First-principles data

[DFT (r2SCAN)] a-InGaZnO4 cooled at a rate of 270 × 10¹² K/s, O atom (bonded to 1 In and 2 Ga; 3.58 Å from the defect) at an O vacancy holding two H (charge 0; as two H on metals; the missing O was bonded to 2 In and 2 Zn; nearest metals Zn at 1.8 Å, Zn at 2.0 Å, In at 2.2 Å, Ga at 3.4 Å and Ga at 3.5 Å) (remark: such values missed their lab check; a learned potential made the glass; includes a lasting rearrangement of the glass): ¹⁷O QCC (C_Q) = 4.28 MHz, EFG asymmetry parameter η = 0.33
[HSE06 on r2SCAN geometries] amorphous mixed oxide of indium, gallium and zinc in the atomic proportions 3:1:1, O atom (bonded to 2 In and 1 Ga; 2.53 Å from the defect) at interstitial H (charge -1; as a hydroxyl; nearest metals Ga at 2.5 Å, In at 2.7 Å, In at 3.0 Å, In at 3.0 Å and In at 3.3 Å) (remark: such values missed their lab check; a learned potential made the glass; it may ionize in a larger cell; metals trap two of the electrons, and in HSE06 such forms are almost never as stable as charge +1; includes a lasting rearrangement of the glass; the sign means little, as η is near 1): ¹⁷O QCC (C_Q) = 3.85 MHz
[DFT (r2SCAN)] amorphous Ga2O3, O atom (bonded to 3 Ga; 2.81 Å from the defect) at interstitial H (charge -1; as a hydroxyl; nearest metals Ga at 2.2 Å, Ga at 2.7 Å, Ga at 3.0 Å, Ga at 3.2 Å and Ga at 3.3 Å) (remark: such values missed their lab check; a learned potential made the glass; metals trap two of the electrons, and in HSE06 such forms are almost never as stable as charge +1; includes a lasting rearrangement of the glass): ¹⁷O QCC (C_Q) = 6.51 MHz, EFG asymmetry parameter η = 0.38
[DFT (r2SCAN)] amorphous In-Ga-Zn oxide (In:Ga:Zn = 4:2:3), O atom (neighbours In at 2.11 Å (which has 5 O), In at 2.14 Å (6 O), In at 2.18 Å (5 O); 2.56 Å from the defect) at an O vacancy (charge +2; the missing O was bonded to 1 In, 2 Ga and 1 Zn; nearest metals In at 2.2 Å, Ga at 2.2 Å, Ga at 2.4 Å, Zn at 3.1 Å and Ga at 3.2 Å) (remark: such values missed their lab check; a learned potential made the glass; the structure isn't a minimum in HSE06): ¹⁷O QCC (C_Q) = 4.78 MHz, EFG asymmetry parameter η = 0.49
[LAK on r2SCAN geometries] amorphous In2O3, O atom (bonded to 4 In; to 3 In without the defect; 2.96 Å from the defect) at an O vacancy holding one H (charge -1; as H on metal; the missing O was bonded to 3 In; nearest metals In at 2.1 Å, In at 2.4 Å, In at 2.5 Å, In at 3.2 Å and In at 3.6 Å) (remark: such values missed their lab check; a learned potential made the glass; it may ionize in a larger cell; metals trap two of the electrons, and in HSE06 such forms are almost never as stable as charge +1; includes a lasting rearrangement of the glass): ¹⁷O QCC (C_Q) = -4.00 MHz
[LAK on r2SCAN geometries] amorphous mixed oxide of indium, gallium and zinc in the atomic proportions 2:1:2, O atom (bonded to 3 In; 3.89 Å from the defect) at an O vacancy holding one H (charge -1; as H on metal; the missing O was bonded to 1 In, 1 Ga and 2 Zn; nearest metals Ga at 1.5 Å, In at 1.9 Å, Zn at 2.2 Å, In at 3.0 Å and In at 3.6 Å) (remark: such values missed their lab check; a learned potential made the glass; metals trap two of the electrons, and in HSE06 such forms are almost never as stable as charge +1): ¹⁷O QCC (C_Q) = 4.40 MHz
[LAK on r2SCAN geometries] amorphous In-Ga-Zn oxide (In:Ga:Zn = 4:1:1), O atom (bonded to 3 In and 1 Zn; 3.44 Å from the defect) at interstitial H (charge -1; as a hydroxyl; nearest metals In at 2.5 Å, Zn at 2.6 Å, In at 2.7 Å, In at 2.7 Å and In at 3.0 Å) (remark: such values missed their lab check; a learned potential made the glass; it may ionize in a larger cell; metals trap two of the electrons, and in HSE06 such forms are almost never as stable as charge +1): ¹⁷O QCC (C_Q) = 2.51 MHz
[LAK on r2SCAN geometries] amorphous mixed oxide of indium, gallium and zinc in the atomic proportions 1:3:6, O atom (bonded to 1 Ga and 2 Zn; to 1 Ga and 3 Zn without the defect; 2.62 Å from the defect) at an O vacancy (charge 0; the missing O was bonded to 1 Ga and 3 Zn; nearest metals Zn at 2.1 Å, Zn at 2.1 Å, Zn at 2.5 Å, Ga at 2.6 Å and Ga at 3.1 Å) (remark: such values missed their lab check; a learned potential made the glass): ¹⁷O QCC (C_Q) = 2.61 MHz